First-principles data

Crystal & Symmetry & Case & Theory & Mean screening shift of the Au 4f7/2 core level [eV] \\
\hline
Sc3ZrAu4 & Im-3m, no. 229 & element: Au & r²SCAN & -0.15 \\